Calculated properties

cubic Ta$_3$Cu$_3$N in No. 227
functional: r²SCAN
unscreened Drude plasma frequency ħω_p: 2.99 eV
ħω of the lowest plasmon: 18.88 eV
localised surface plasmon Q factor (−ε$_1$/ε$_2$) for 633 nm light: 0.00
solar absorptance α$_s$ (opaque): 41 %
VLT (10 nm film): 26 %
absorptive part ε$_2$ of the interband dielectric function averaged from 800 to 2500 nm: 48